## KLiAgCl$_{3}$ [P2$_{1}$/m]
r2SCAN+rVV10 shifted to the HSE06 gap results
refractive index at 589 nm for light polarized almost perpendicular to the bc plane: 1.73
refractive index at 589 nm at 9° to the c axis: 1.75
n$_{b}$(589 nm): 1.76